* Zn2GeS4 [I-42m], temperature: 300, mass of: S, mass: 79.0: Boltzmann equation in r2SCAN+rVV10, with S's mass set to 79 share of κ_lat due to interband phonon tunnelling at 300 K (r2SCAN, Boltzmann equation, mass substitution on one element) 0.86 %, relative weight of four-phonon processes in the scattering of heat-conducting phonons at 300 K after changing the mass of one atomic species (r2SCAN Boltzmann transport) 8.8 %, mean free path Λ50 at which the normalized cumulative κ_lat reaches 0.5 (r²SCAN BTE, one element's mass modified, T = 300 K) 96.4 nm, BTE-calculated LTC along the a axis at 300 K using r2SCAN with one element assigned a different mass 7.22 W/mK, κl,b (300 K, BTE, r2SCAN, mass substitution on one element) 7.22 W/mK, lattice thermal conductivity along the c axis at 300 K (BTE, r2SCAN, one element's mass modified) 12.65 W/mK
* Cs2Pt3Se4 [Fmmm, no. 69], temperature: 300, mass of: Cs, mass: 204.0: Boltzmann equation in r2SCAN, with Cs's mass set to 204 share of κ_lat due to interband phonon tunnelling at 300 K (r2SCAN, Boltzmann equation, mass substitution on one element) 3.81 %, relative weight of four-phonon processes in the scattering of heat-conducting phonons at 300 K after changing the mass of one atomic species (r2SCAN Boltzmann transport) 15.3 %, mean free path Λ50 at which the normalized cumulative κ_lat reaches 0.5 (r²SCAN BTE, one element's mass modified, T = 300 K) 13.3 nm, BTE-calculated LTC along the a axis at 300 K using r2SCAN with one element assigned a different mass 2.59 W/mK, κl,b (300 K, BTE, r2SCAN, mass substitution on one element) 2.37 W/mK, lattice thermal conductivity along the c axis at 300 K (BTE, r2SCAN, one element's mass modified) 0.27 W/mK
* MgHg2Se3 [Imm2], temperature: 300, mass of: Mg, mass: 200.6: Boltzmann equation in r2SCAN+rVV10, with Mg's mass set to 200.6 share of κ_lat due to interband phonon tunnelling at 300 K (r2SCAN, Boltzmann equation, mass substitution on one element) 16.42 %, relative weight of four-phonon processes in the scattering of heat-conducting phonons at 300 K after changing the mass of one atomic species (r2SCAN Boltzmann transport) 44.5 %, mean free path Λ50 at which the normalized cumulative κ_lat reaches 0.5 (r²SCAN BTE, one element's mass modified, T = 300 K) 5.8 nm, BTE-calculated LTC along the a axis at 300 K using r2SCAN with one element assigned a different mass 0.71 W/mK, κl,b (300 K, BTE, r2SCAN, mass substitution on one element) 0.54 W/mK, lattice thermal conductivity along the c axis at 300 K (BTE, r2SCAN, one element's mass modified) 0.64 W/mK
* Sr6ScGa(BO3)6 [R-3, no. 148], temperature: 300, mass of: Sc, mass: 88.9: Boltzmann equation in r2SCAN, with Sc's mass set to 88.9 share of κ_lat due to interband phonon tunnelling at 300 K (r2SCAN, Boltzmann equation, mass substitution on one element) 14.77 %, relative weight of four-phonon processes in the scattering of heat-conducting phonons at 300 K after changing the mass of one atomic species (r2SCAN Boltzmann transport) 5.7 %, mean free path Λ50 at which the normalized cumulative κ_lat reaches 0.5 (r²SCAN BTE, one element's mass modified, T = 300 K) 27.9 nm, BTE-calculated LTC along the a axis at 300 K using r2SCAN with one element assigned a different mass 2.55 W/mK, κl,b (300 K, BTE, r2SCAN, mass substitution on one element) 2.55 W/mK, lattice thermal conductivity along the c axis at 300 K (BTE, r2SCAN, one element's mass modified) 3.16 W/mK
* Ag2BeSnSe4 [I-4, no. 82], temperature: 300, mass of: Ag, mass: 27.0: Boltzmann equation in r2SCAN, with Ag's mass set to 27 share of κ_lat due to interband phonon tunnelling at 300 K (r2SCAN, Boltzmann equation, mass substitution on one element) 8.44 %, relative weight of four-phonon processes in the scattering of heat-conducting phonons at 300 K after changing the mass of one atomic species (r2SCAN Boltzmann transport) 27.4 %, mean free path Λ50 at which the normalized cumulative κ_lat reaches 0.5 (r²SCAN BTE, one element's mass modified, T = 300 K) 17.2 nm, BTE-calculated LTC along the a axis at 300 K using r2SCAN with one element assigned a different mass 1.57 W/mK, κl,b (300 K, BTE, r2SCAN, mass substitution on one element) 1.57 W/mK, lattice thermal conductivity along the c axis at 300 K (BTE, r2SCAN, one element's mass modified) 1.47 W/mK
* calcium selenite [P21/c, no. 14], temperature: 300, mass of: Se, mass: 179.7: Boltzmann equation in r2SCAN, with Se's mass set to 179.7 share of κ_lat due to interband phonon tunnelling at 300 K (r2SCAN, Boltzmann equation, mass substitution on one element) 11.66 %, relative weight of four-phonon processes in the scattering of heat-conducting phonons at 300 K after changing the mass of one atomic species (r2SCAN Boltzmann transport) 7.0 %, mean free path Λ50 at which the normalized cumulative κ_lat reaches 0.5 (r²SCAN BTE, one element's mass modified, T = 300 K) 25.4 nm, BTE-calculated LTC along the a axis at 300 K using r2SCAN with one element assigned a different mass 2.02 W/mK, κl,b (300 K, BTE, r2SCAN, mass substitution on one element) 3.19 W/mK, lattice thermal conductivity along the c axis at 300 K (BTE, r2SCAN, one element's mass modified) 2.89 W/mK
* thortveitite-type indium disilicate, temperature: 300, mass of: In, mass: 16.0: Boltzmann equation in r2SCAN, with In's mass set to 16 share of κ_lat due to interband phonon tunnelling at 300 K (r2SCAN, Boltzmann equation, mass substitution on one element) 3.64 %, relative weight of four-phonon processes in the scattering of heat-conducting phonons at 300 K after changing the mass of one atomic species (r2SCAN Boltzmann transport) 11.8 %, mean free path Λ50 at which the normalized cumulative κ_lat reaches 0.5 (r²SCAN BTE, one element's mass modified, T = 300 K) 67.9 nm, BTE-calculated LTC along the a axis at 300 K using r2SCAN with one element assigned a different mass 13.20 W/mK, κl,b (300 K, BTE, r2SCAN, mass substitution on one element) 12.58 W/mK, lattice thermal conductivity along the c axis at 300 K (BTE, r2SCAN, one element's mass modified) 15.98 W/mK
* stannite-type copper zinc silicon selenide, temperature: 300, mass of: Se, mass: 127.6: Boltzmann equation in r2SCAN, with Se's mass set to 127.6 share of κ_lat due to interband phonon tunnelling at 300 K (r2SCAN, Boltzmann equation, mass substitution on one element) 2.00 %, relative weight of four-phonon processes in the scattering of heat-conducting phonons at 300 K after changing the mass of one atomic species (r2SCAN Boltzmann transport) 17.0 %, mean free path Λ50 at which the normalized cumulative κ_lat reaches 0.5 (r²SCAN BTE, one element's mass modified, T = 300 K) 96.6 nm, BTE-calculated LTC along the a axis at 300 K using r2SCAN with one element assigned a different mass 6.53 W/mK, κl,b (300 K, BTE, r2SCAN, mass substitution on one element) 6.53 W/mK, lattice thermal conductivity along the c axis at 300 K (BTE, r2SCAN, one element's mass modified) 5.60 W/mK
* magnesium orthogermanate [Imma, no. 74], temperature: 300, mass of: Ge, mass: 28.1: Boltzmann equation in r2SCAN, with Ge's mass set to 28.1 share of κ_lat due to interband phonon tunnelling at 300 K (r2SCAN, Boltzmann equation, mass substitution on one element) 4.11 %, relative weight of four-phonon processes in the scattering of heat-conducting phonons at 300 K after changing the mass of one atomic species (r2SCAN Boltzmann transport) 3.5 %, mean free path Λ50 at which the normalized cumulative κ_lat reaches 0.5 (r²SCAN BTE, one element's mass modified, T = 300 K) 87.4 nm, BTE-calculated LTC along the a axis at 300 K using r2SCAN with one element assigned a different mass 27.75 W/mK, κl,b (300 K, BTE, r2SCAN, mass substitution on one element) 22.81 W/mK, lattice thermal conductivity along the c axis at 300 K (BTE, r2SCAN, one element's mass modified) 22.92 W/mK
* YHS [P-6m2, no. 187], temperature: 300, mass of: H, mass: 19.0: Boltzmann equation in r2SCAN, with H's mass set to 19 share of κ_lat due to interband phonon tunnelling at 300 K (r2SCAN, Boltzmann equation, mass substitution on one element) 0.00 %, relative weight of four-phonon processes in the scattering of heat-conducting phonons at 300 K after changing the mass of one atomic species (r2SCAN Boltzmann transport) 6.0 %, mean free path Λ50 at which the normalized cumulative κ_lat reaches 0.5 (r²SCAN BTE, one element's mass modified, T = 300 K) 27.5 nm, BTE-calculated LTC along the a axis at 300 K using r2SCAN with one element assigned a different mass 18.82 W/mK, κl,b (300 K, BTE, r2SCAN, mass substitution on one element) 18.82 W/mK, lattice thermal conductivity along the c axis at 300 K (BTE, r2SCAN, one element's mass modified) 13.09 W/mK
* AlGeTe3 [P-31m, no. 162], temperature: 300, mass of: Al, mass: 114.8: Boltzmann equation in r2SCAN+rVV10, with Al's mass set to 114.8 share of κ_lat due to interband phonon tunnelling at 300 K (r2SCAN, Boltzmann equation, mass substitution on one element) 3.43 %, relative weight of four-phonon processes in the scattering of heat-conducting phonons at 300 K after changing the mass of one atomic species (r2SCAN Boltzmann transport) 5.0 %, mean free path Λ50 at which the normalized cumulative κ_lat reaches 0.5 (r²SCAN BTE, one element's mass modified, T = 300 K) 49.4 nm, BTE-calculated LTC along the a axis at 300 K using r2SCAN with one element assigned a different mass 3.81 W/mK, κl,b (300 K, BTE, r2SCAN, mass substitution on one element) 3.81 W/mK, lattice thermal conductivity along the c axis at 300 K (BTE, r2SCAN, one element's mass modified) 0.92 W/mK
* defect chalcopyrite HgAl2Te4, temperature: 300, mass of: Hg, mass: 65.0: Boltzmann equation in r2SCAN, with Hg's mass set to 65 share of κ_lat due to interband phonon tunnelling at 300 K (r2SCAN, Boltzmann equation, mass substitution on one element) 1.58 %, relative weight of four-phonon processes in the scattering of heat-conducting phonons at 300 K after changing the mass of one atomic species (r2SCAN Boltzmann transport) 13.1 %, mean free path Λ50 at which the normalized cumulative κ_lat reaches 0.5 (r²SCAN BTE, one element's mass modified, T = 300 K) 77.5 nm, BTE-calculated LTC along the a axis at 300 K using r2SCAN with one element assigned a different mass 3.05 W/mK, κl,b (300 K, BTE, r2SCAN, mass substitution on one element) 3.05 W/mK, lattice thermal conductivity along the c axis at 300 K (BTE, r2SCAN, one element's mass modified) 3.26 W/mK
* Cu2GeO3 [Cmc21], temperature: 300, mass of: Ge, mass: 28.1: Boltzmann equation in r2SCAN, with Ge's mass set to 28.1 share of κ_lat due to interband phonon tunnelling at 300 K (r2SCAN, Boltzmann equation, mass substitution on one element) 15.33 %, relative weight of four-phonon processes in the scattering of heat-conducting phonons at 300 K after changing the mass of one atomic species (r2SCAN Boltzmann transport) 21.9 %, mean free path Λ50 at which the normalized cumulative κ_lat reaches 0.5 (r²SCAN BTE, one element's mass modified, T = 300 K) 4.2 nm, BTE-calculated LTC along the a axis at 300 K using r2SCAN with one element assigned a different mass 2.91 W/mK, κl,b (300 K, BTE, r2SCAN, mass substitution on one element) 1.91 W/mK, lattice thermal conductivity along the c axis at 300 K (BTE, r2SCAN, one element's mass modified) 2.17 W/mK
* Cd2BeTe3 [Cmc21, no. 36], temperature: 300, mass of: Cd, mass: 200.6: Boltzmann equation in r2SCAN, with Cd's mass set to 200.6 share of κ_lat due to interband phonon tunnelling at 300 K (r2SCAN, Boltzmann equation, mass substitution on one element) 1.50 %, relative weight of four-phonon processes in the scattering of heat-conducting phonons at 300 K after changing the mass of one atomic species (r2SCAN Boltzmann transport) 15.8 %, mean free path Λ50 at which the normalized cumulative κ_lat reaches 0.5 (r²SCAN BTE, one element's mass modified, T = 300 K) 210.3 nm, BTE-calculated LTC along the a axis at 300 K using r2SCAN with one element assigned a different mass 3.21 W/mK, κl,b (300 K, BTE, r2SCAN, mass substitution on one element) 3.31 W/mK, lattice thermal conductivity along the c axis at 300 K (BTE, r2SCAN, one element's mass modified) 3.52 W/mK
* Ga2TeS2 [I41md, no. 109], temperature: 300, mass of: Te, mass: 32.1: Boltzmann equation in r2SCAN, with Te's mass set to 32.1 share of κ_lat due to interband phonon tunnelling at 300 K (r2SCAN, Boltzmann equation, mass substitution on one element) 2.00 %, relative weight of four-phonon processes in the scattering of heat-conducting phonons at 300 K after changing the mass of one atomic species (r2SCAN Boltzmann transport) 9.0 %, mean free path Λ50 at which the normalized cumulative κ_lat reaches 0.5 (r²SCAN BTE, one element's mass modified, T = 300 K) 86.5 nm, BTE-calculated LTC along the a axis at 300 K using r2SCAN with one element assigned a different mass 6.36 W/mK, κl,b (300 K, BTE, r2SCAN, mass substitution on one element) 6.36 W/mK, lattice thermal conductivity along the c axis at 300 K (BTE, r2SCAN, one element's mass modified) 5.86 W/mK
* chalcopyrite copper indium telluride, temperature: 300, mass of: In, mass: 27.0: Boltzmann equation in r2SCAN+rVV10, with In's mass set to 27 share of κ_lat due to interband phonon tunnelling at 300 K (r2SCAN, Boltzmann equation, mass substitution on one element) 1.21 %, relative weight of four-phonon processes in the scattering of heat-conducting phonons at 300 K after changing the mass of one atomic species (r2SCAN Boltzmann transport) 19.3 %, mean free path Λ50 at which the normalized cumulative κ_lat reaches 0.5 (r²SCAN BTE, one element's mass modified, T = 300 K) 174.2 nm, BTE-calculated LTC along the a axis at 300 K using r2SCAN with one element assigned a different mass 9.15 W/mK, κl,b (300 K, BTE, r2SCAN, mass substitution on one element) 9.15 W/mK, lattice thermal conductivity along the c axis at 300 K (BTE, r2SCAN, one element's mass modified) 8.67 W/mK